(N2H5)2(C6O4Cl2) (#14) by r2SCAN+rVV10 → electron effective mass m* 9.80 m0